Computed values

Formula	Case	Theory	Remark	Transition level above valence band of amorphous In3GaZn2O8 (+1/0) [eV]	Transition level above valence band of amorphous In3GaZn2O8 (0/-1) [eV]
V_O–N complex near the a-Al2O3/a-In3GaZn2O8 interface	0.4 Å from interface 1 on the amorphous Al2O3 side	DFT-r2SCAN	one site in one model; a metastable level in HSE06; the same calculation in HSE06 missed its lab check	0.66	0.63